Simulation summary

- AuCuSb (space group F-43m, no. 216): rSCAN D(E) averaged from about 0.2 eV below to about 0.2 eV above EF 0.334 states/eV per atom, average vF 9.635 10⁵ m/s
- NbOsSb (space group F-43m, no. 216): GAM (remark: without LO-TO splitting) maximum zone-center phonon frequency (no LO-TO splitting) 196 cm⁻¹
- SrAg2S2 (space group I41/amd), +1% uniaxial strain along [110]: HSE06 (remark: without LO-TO splitting) maximum zone-center phonon frequency (no LO-TO splitting) 340 cm⁻¹
- SrPtGe3 (space group I4mm), on the lattice of SrNiGe3: PBEsol min. optical phonon freq. at Γ (imag. as negative) 96.30 cm⁻¹